Computed values

At the DFT-r2SCAN level, V_N + H near the SiO₂/GaN(1-100) interface (at a depth of 0.5 Å in the GaN from interface 1) (remark: one site in one model; includes a wider rearrangement of the stack; its depth differs with its charge; not checked against measurements) shows a passivation reaction energy (negative if exothermic) exchanging atoms with H2 molecules (Fermi level at mid-gap of GaN) of -0.42 eV. According to r2SCAN-D4/SMD//B3LYP-D4, the Al(OH)₂(H₂O)-NHAl(OH)₂(H₂O) + H₂O₂(aq) Al-N bond-cleavage step without O-O scission, on a cluster model of AlN (3 additional explicit waters, etchant concentration 1 mol/L, via initial coordination of the entering group to the metal) (remark: this method missed its lab check; includes the metal's uptake of water; the metal may hold too few waters; forms with a further bridge, which can be much lower, were left out) has a Gibbs energy of the reactant complex relative to the separated reactants (25 °C) of -22.6 kJ/mol, a Gibbs energy of the first transition state relative to the separated reactants (Al-O forms and 2 H transfers, 25 °C) of 8.2 kJ/mol, a Gibbs energy of the intermediate relative to the separated reactants (with the bond whole and a new group other than water on the metal, 25 °C) of -14.2 kJ/mol, a Gibbs energy of the second transition state relative to the separated reactants (Al-N breaks and H transfer, 25 °C) of 42.3 kJ/mol and a Gibbs energy of the product complex relative to the separated reactants (25 °C) of -56.2 kJ/mol. At the DD-r2SCAN level, Si on As's site next to a vacancy of As in zinc-blende GaAs in F-43m (net spin 1 μB at charge -1 and 0 μB at charge -2, in a metastable form at charge -1) (remark: one charge is never the lowest (negative U); the pair isn't bound at some charges; one vibration describes it poorly; such values missed their lab check) shows a Huang Rhys factor (charge -1, from the geometry of charge -2) of 55, an effective phonon energy (charge -1, along the -1/-2 configuration coordinate) of 10 meV, a Huang Rhys factor (charge -2, from the geometry of charge -1) of 38, an effective phonon energy (charge -2, along the -1/-2 configuration coordinate) of 13 meV and an emission width at 0 K (hole capture at charge -2) of 0.08 eV. At the DFT-r2SCAN level, N on O's site next to a vacancy of O in alpha-SnO in P4/nmm (charge -1, atom: Sn with 1 N at 2.15 Å and 2 O at 2.27 to 2.32 Å, 2.2 Å from the defect) shows a Bader charge of Sn (ground state) of 0.99 e and a change in the Bader charge of Sn (from the perfect crystal) of -0.33 e.